Se4 Sn2 Te2 V1 in P3m1, no. 156 / PBEsol+DMFT / theoretical VBM–CBM gap 0.00 eV